Simulation summary

Ca3Sn (P63/m) by HSE06 -> density of states within about 0.2 eV of the Fermi energy 0.262 states/eV per atom
AlHf₄N₂Zn (P6̄m2) by r²SCAN+SOC -> density of states within about 0.2 eV of the Fermi energy 0.287 states/eV per atom
Ag₂Ga₂MgSr, (101̄0)-cut slab, about 12 Å thick, with Hg for the outermost Ag by PBEsol+D3(BJ) (remark: doubtful) -> density of states within about 0.2 eV of the Fermi energy 0.388 states/eV per atom
FeGaSc₄, (010)-cut slab, about 12 Å thick (on the ordered crystal's own axes), with Hf for the outermost Sc by r2SCAN -> density of states within about 0.2 eV of the Fermi energy 0.931 states/eV per atom
Ag₂Mg₂Sn₂Sr(101̄0) (R3̄m), 6.8 Å film by SCAN+rVV10 -> density of states within about 0.2 eV of the Fermi energy 0.458 states/eV per atom
C₂MoSc (P6₃/mmc) by mBEEF -> density of states within about 0.2 eV of the Fermi energy 0.616 states/eV per atom
AsHf₂NiP(101̄0) (P6₃/mmc), 9.8 Å film by HISS -> density of states within about 0.2 eV of the Fermi energy 0.328 states/eV per atom
Ni5Ge (Cmmm), (010) surface, 5.2 Å film by HISS -> density of states within about 0.2 eV of the Fermi energy 0.210 states/eV per atom, spin polarisation near the Fermi level 54.06 %, largest atomic spin magnetic moment 0.852 μ_B
Zr2InN (R-3m), (11-20) surface, 6.5 Å film by PBEsol -> density of states within about 0.2 eV of the Fermi energy 0.626 states/eV per atom
AgAuHf, (110)-cut slab, about 8 Å thick, with Cu for the outermost Ag by r2SCAN -> density of states within about 0.2 eV of the Fermi energy 0.505 states/eV per atom
Ca₈Ga₂Si(1 1 0) (C2/m), 9.9 Å film by HSE06 -> density of states within about 0.2 eV of the Fermi energy 0.391 states/eV per atom
KS₂Sm(112̄0) (R3̄m), 6.2 Å film by PBEsol -> density of states within about 0.2 eV of the Fermi energy 2.152 states/eV per atom, spin polarisation near the Fermi level 99.99 %, largest atomic spin magnetic moment 5.315 μ_B
InBiO2 (P63/mmc), (10-10) surface, 8.7 Å film by r2SCAN (remark: doubtful) -> density of states within about 0.2 eV of the Fermi energy 0.158 states/eV per atom
Sc2CrC2 (C2/m), (001) surface, 5.5 Å film by HSE06 -> density of states within about 0.2 eV of the Fermi energy 0.388 states/eV per atom
Hf₂SeTe₃ (Pm), free-standing 2D crystal, 2 layers by vdW-DF3-opt2 -> density of states within about 0.2 eV of the Fermi energy 0.181 states/eV per atom
BiPt₂Sn (Pmmn) by PBEsol -> density of states within about 0.2 eV of the Fermi energy 0.435 states/eV per atom
Au4Ag4Sn (I4/mmm) by r2SCAN (remark: doubtful) -> density of states within about 0.2 eV of the Fermi energy 0.227 states/eV per atom
O₆Ti₂V(1 0 0) (Pnnm), 7.0 Å film by PBEsol -> density of states within about 0.2 eV of the Fermi energy 0.432 states/eV per atom, spin polarisation near the Fermi level 73.70 %, largest atomic spin magnetic moment 0.997 μ_B
AgSnY(101̄0) (P6₃mc), 8.1 Å film by r2SCAN -> density of states within about 0.2 eV of the Fermi energy 0.453 states/eV per atom
Zr3N2 (Immm), (100) surface, 9.8 Å film by r²SCAN+SOC -> density of states within about 0.2 eV of the Fermi energy 0.610 states/eV per atom
Ta6Mo (I4/mmm), (001) surface, 11.5 Å film by PBEsol -> density of states within about 0.2 eV of the Fermi energy 0.998 states/eV per atom
YSc2Ir3 (P4/mmm), (110) surface, 4.6 Å film by LDA (remark: doubtful) -> density of states within about 0.2 eV of the Fermi energy 0.396 states/eV per atom
Ge₂NSc₂Y₂(1 0 0) (I4/mmm), 10.6 Å film by SOGGA -> density of states within about 0.2 eV of the Fermi energy 0.637 states/eV per atom
Al₂Ti (Pmmn) by LDA -> density of states within about 0.2 eV of the Fermi energy 0.714 states/eV per atom
CuTe₂Ti₆, (101̄0)-cut slab, about 12 Å thick (on the ordered crystal's own axes) by PBEsol (remark: doubtful: the cells may be in different spin or electronic states, so their differences needn't come from the stated change) -> density of states within about 0.2 eV of the Fermi energy 1.447 states/eV per atom
AuBi₂Sb(101̄0) (R3̄m), 3.7 Å film by HSE06 (remark: doubtful) -> density of states within about 0.2 eV of the Fermi energy 0.359 states/eV per atom
ZrCoBC (P4/nmm), (100) surface, 5.0 Å film by PBEsol -> density of states within about 0.2 eV of the Fermi energy 0.733 states/eV per atom
La5Ag4Cu (P4/mmm) by HISS -> density of states within about 0.2 eV of the Fermi energy 0.620 states/eV per atom
Hf4In2BN (P-3m1), (10-10) surface, 8.6 Å film by HISS -> density of states within about 0.2 eV of the Fermi energy 0.436 states/eV per atom
AlSr, (101̄0)-cut slab, about 12 Å thick, with Zn for the outermost Al by r2SCAN -> density of states within about 0.2 eV of the Fermi energy 0.759 states/eV per atom
AsN₂PV₄(112̄0) (P6̄m2), 4.5 Å film by HSE06 -> density of states within about 0.2 eV of the Fermi energy 0.229 states/eV per atom
RhRuTiZn, (110)-cut slab, about 8 Å thick, with Ir for the outermost Rh by r2SCAN -> density of states within about 0.2 eV of the Fermi energy 0.580 states/eV per atom